Crystal & Case & Method & Remark & Energy of the relaxed post-impact slab and all outgoing species at rest, relative to the initial slab plus the isolated projectile [eV] \\
\hline
GaN(0001) with θ(Cl) = 3/4 ML, 1 ML being one per top Ga & one impact of a neutral 25 eV Kr atom, normal incidence, impact parameter 1.42 Å to Cl (1.8 Å above the top) and 0.16 Å to Ga (0.1 Å below the top), slab at 0 K & PBEsol on r2SCAN geometries & not checked against measurements; one trajectory, not a mean; too near zero to tell its sign & 0.04 \\